DFT results

With DFT-r2SCAN, we obtain for Y6SiSe5 (C2/m) a spectral width of the hyperbolic regime of 0.00 eV and an avg. Im ε_inter for λ from 800 to 2500 nm of 15.